Within r²SCAN, the (100) surface of La2Ni2Ga (space group Cmmm) (9.8 Å film) is found to have an E_surf of 1.16 J/m2.